ordered Mg₀.₇₅Zn₀.₂₅O (Pmmm), biaxial ε∥ = -2.4%, (001) plane; r2SCAN; V/N: 9.1 A^3/atom
TaAl (P6̄m2); TM; V/N: 16.9 A^3/atom